Computed values

At the DFT-PBE level, cubic Na$_3$CuCl$_4$ in No. 215 (with the lattice vectors of Na$_3$CuBr$_4$) shows an avg. NN distance r$_{NN}$ of 2.622 Å and a mean first-shell distance ⟨R⟩ for the Cl site of 2.472 Å.